According to DD-RSH-CAM, wolframite-type InVO4 [P2/c] (+3% biaxial strain in the (001) plane, other dimensions held) has a calculated band gap E_g of 3.87 eV. At the vdW-DF-C09 level, trigonal Cu₄GaIn₃O₈ [P-3m1] shows a calculated band gap E_g of 0.39 eV. At the HSE12s level, B3N2As [I-4m2] (at 7.5 GPa) shows a calculated band gap E_g of 1.60 eV. According to r²SCAN, monoclinic BiLu₂O₈P [C2] has a calculated band gap E_g of 2.00 eV.